Task: estimate the r²SCAN ΔSCF on r²SCAN+rVV10 geometries result for a surface Zr atom (bonded to 5 O, and to Cl of the adsorbate; 0.8 Å below the adsorbate-free surface's top heavy atom) beside the adsorbed product of the step TiCl3* → TiCl2* + Cl* (earlier: TiCl4 dissociates at its bond to Cl) on clean m-ZrO2(-111) (surface concentration Γ = 0.75 nm⁻²) (remark: its lab check passed, but had no case like this; its calibration, in a metal, may not carry over; the product may have lower forms; less sure for a transition metal in a compound).
Answer: binding energy Eb of the zirconium 3d5/2 level with respect to the vacuum level of the surface without adsorbates (calibrated to one measured line) 186.77 eV